First-principles data

Formula	Symmetry	System	Theory	Remark	Result
silicon-I	-	complex of a substitutional boron impurity and a substitutional gold impurity, in its lowest form at each charge	HSE06 hybrid DFT	the spin is unsure	lowest principal value of the elastic dipole (positive if it expands the crystal) (charge 0) -15.1 eV; middle principal value of the elastic dipole (positive if it expands the crystal) (charge 0) -14.3 eV; highest principal value of the elastic dipole (positive if it expands the crystal) (charge 0) 0.6 eV
4H-silicon carbide	P63mc, no. 186	complex of gallium substituting for silicon and beryllium substituting for silicon, 4H polytype, charge 0, spin 1/2, on the hexagonal site of Si and the hexagonal site of Si, about C1 symmetry, nucleus: Si with 4 C at 1.86 to 1.90 Å, 1.86 Å from the atom with the most spin	PBEsol on HSE06 geometries	not fully relaxed; probably depends on the cell's size	net spin on the atom (in its Voronoi cell) 0.002 electrons
aqueous conversion of [Ga(CH2N5)(CH3N5)(OH)2(H2O)] (trigonal bipyramidal, singlet, ligand bound by 2 ring N, protonated at ring N) to [Ga(CH3N5)2(OH)3] (trigonal bipyramidal, singlet, ligand bound by 2 ring N, protonated at ring N ×2)	-	balanced by liquid water; ligand, in any protonation state: 5-aminotetrazolate	ωB97M-V/SMD//B3LYP-D4 with no outer waters	not checked against measurements	standard Gibbs energy change at 25 °C 7.4 kJ/mol
reaction Rh(EtCp)(CO)2* + O* → Rh(cyclo[C(CHCH3)CHCHCHCH])(CO)2* + OH* on Rh(111) precovered with 7.6 O per nm²	-	1.57 nm² cell	rev-vdW-DF2	this method missed its lab check on clean surfaces' barriers; the layer rearranges into a higher form than its reference, and a lower one may exist; the layer has a lower arrangement that the search missed; the search may have missed a lower arrangement of the layer	activation barrier from the separately adsorbed reactants 0.69 eV
c-boron nitride	-	copper substituting for boron, charge -1, 1 unpaired electron	HSE06 hybrid DFT	rough, as its electronic state depends on the k-points	distance from Cu to N (the 2 nearest N) 1.80 Å; distance from Cu to N (the 3rd to 4th nearest N) 1.80 Å
Er-doped polar orthorhombic HfO2 (Pca2₁) with Er on 6.25% of cation sites and charge-compensating vacancies on 1.56% of O sites	-	(111) film at +2% biaxial strain, one quasi-random Hf30Er2O63 cell, uniform polarization reversal through the tetragonal structure	DFT-LDA	the same calculation in r2SCAN+rVV10 missed its lab check; the tetragonal structure is distorted; real films switch at far lower fields	intrinsic coercive field from the path's steepest slope (forward) 11.6 MV/cm; intrinsic coercive field from the path's steepest slope (backward) 10.2 MV/cm
carbon-bridged OSG (SiCOH) with bridging CH2:O = 1:3 (model Si32C16O48H32)	-	reaction Si-O + H2S → Si-SH + H-O of one molecule with one Si-O bond, at one 1.63 Å bond picked as typical, with the attacked Si bonded to 4 O, and the leaving O to 2 Si at an angle of 144° to the bond	r2SCAN+rVV10	this method missed its lab check on reaction energies; the glass is a bond-switching model	reaction energy (from the free gas and the empty glass, negative if favourable) 1.96 eV
α-gallium(III) nitride	-	complex of oxygen substituting for nitrogen and lithium substituting for gallium, net spin 1 μB at charge 0 and 0 μB at charge -1	r2SCAN meta-GGA	from an extrapolated curve; such values missed their lab check	relaxation energy (charge 0, from the geometry of charge -1) 0.31 eV; Huang Rhys factor (charge 0, from the geometry of charge -1) 7.8